First-principles data

r2SCAN with spin–orbit coupling gives Cd2OS in I-42d (remark: The undoped crystal's own electrons and holes change the coefficient by 10 μV/K or more up to 10¹⁸ per cm³ at 600 K and up to 10¹⁹ at 900 K, and the second set's often at heavier doping and lower temperature too. Those values, of which some even have their sign reversed, hang on the gap, and on giving electrons and holes the same relaxation time. r2SCAN usually makes a gap too narrow. HSE06 gives these bands a gap of 1.33 eV) an intrinsic Seebeck coefficient at 600 K of -453 μV/K and an intrinsic Seebeck coefficient at 900 K of -300 μV/K.
HSE06 with spin–orbit coupling predicts that MgBeSn2As4 in I-4 has an intrinsic Seebeck coefficient at 600 K of -419 μV/K and an intrinsic Seebeck coefficient at 900 K of -241 μV/K.
DFT-HSE06 predicts that SmCuP2 in I4/mmm has a Seebeck coefficient S_a of the undoped material at 300 K of 0 μV/K, a Seebeck coefficient S_a of the undoped material at 600 K of -4 μV/K, a Seebeck coefficient S_a of the undoped material at 900 K of -8 μV/K, a thermoelectric power of the undoped crystal parallel to the c axis at 300 K of 8 μV/K, a thermoelectric power of the undoped crystal parallel to the c axis at 600 K of 18 μV/K and a thermoelectric power of the undoped crystal parallel to the c axis at 900 K of 30 μV/K.
r2SCAN with spin–orbit coupling gives NbRhSi in Pnma (remark: The undoped crystal's own electrons and holes change the coefficient by 10 μV/K or more up to 10²¹ per cm³ at 300 K, up to 10²¹ at 600 K and up to 10²¹ at 900 K, and the second set's often at heavier doping and lower temperature too. Those values hang on the overlap, and on giving electrons and holes the same relaxation time. HSE06 gives these bands no gap) a Seebeck coefficient S_a of the undoped material at 300 K of 15 μV/K, a Seebeck coefficient S_a of the undoped material at 600 K of 18 μV/K, a Seebeck coefficient S_a of the undoped material at 900 K of 15 μV/K, an intrinsic b-axis thermopower at 300 K of 9 μV/K, an intrinsic b-axis thermopower at 600 K of 6 μV/K and an intrinsic b-axis thermopower at 900 K of 3 μV/K.